Simulation summary

crystal  system  method  remark  result
Σ5 (310)[001] symmetric tilt grain boundary in bcc Mo  pulled along its normal at 0 K with the lateral lattice held, 26-site bicrystal 3.2 Å across at its narrowest with boundaries 13 Å apart, 450 eV cutoff, strain counted from the clean bicrystal's length, tension positive  PBEsol  not fully relaxed  normal stress under 15% tensile strain 18.9 GPa
fcc Cu bicrystal with substitutional Sb at its Σ5 (310)[001] symmetric tilt boundary  one Sb atom per 0.20 nm² of boundary, pulled along its normal at 0 K with the lateral lattice held, 40-site bicrystal 3.6 Å across at its narrowest with boundaries 12 Å apart, strain counted from the clean bicrystal's length, tension positive  r2SCAN  -  normal stress under 16.5% tensile strain 12.9 GPa; normal stress under 17.25% tensile strain 12.9 GPa